amorphous SiO2 with 4.1 OH per nm², surface O atom (bonded to Si, and to Si of the adsorbate; 0.4 Å below the adsorbate-free surface's top heavy atom) beside the adsorbed product of the step O-H* + SiMe3(NC4H8) → O-SiMe2(NC4H8)* + CH4, coverage 0.69 per nm² | r²SCAN on r²SCAN+rVV10 geometries (remark: one small patch, and a learned potential made the glass; the surface is metastable, as it has a lower form; the product may have lower forms) | atoms-in-molecules (AIM) charge on O in the ground state: -1.63 e | QTAIM charge of O in the presence of the core hole, including the hole's charge: -0.91 e
bixbyite In2O3 (No. 206), Al-H pair (Al_In–H_i), q = +1, In site (6 × O, 2.18 Å) | r²SCAN | Bader partial charge q on one oxygen atom lying 3.7 Å from the defect center: -1.28 e | Bader partial charge q on one oxygen atom lying 3.8 Å from the defect center: -1.27 e | Bader partial charge q on one oxygen atom lying 3.9 Å from the defect center: -1.28 e | Bader partial charge q on one indium atom lying 4.0 Å from the defect center: 1.94 e | Bader partial charge q on one oxygen atom lying 4.3 Å from the defect center: -1.28 e
hydroxylated m-HfO2(-111) slab with 2.3 singly coordinated and 2.3 bridge-bonded OH groups per nm² of surface, surface O atom (bonded to 2 Hf, and to Hf of the adsorbate; 0.7 Å below the adsorbate-free surface's top heavy atom) beside the adsorbed product of the step O-H* + O-Hf(NEt2)3* → (O)2Hf(NEt2)2* + HNEt2 (earlier: Hf(NEt2)4 binds at O-H and loses NEt2 as HNEt2), θ = 0.76 nm⁻² | r²SCAN on r²SCAN+rVV10 geometries (remark: the product may have lower forms) | atoms-in-molecules (AIM) charge on O in the ground state: -1.28 e | QTAIM charge of O in the presence of the core hole, including the hole's charge: -0.78 e
Si0.5Ge0.5(100) with Si–OH and Ge–H on every dimer, alternating sides along the dimer row, O atom (in CO2; bonded to C; accepting an H bond from O) of reacted CO2 (inserted into a surface Ge-Si bond), θ = 0.82 nm⁻² | r²SCAN on r²SCAN+rVV10 geometries (remark: one random arrangement of the alloy; other products may be lower) | atoms-in-molecules (AIM) charge on O in the ground state: -1.19 e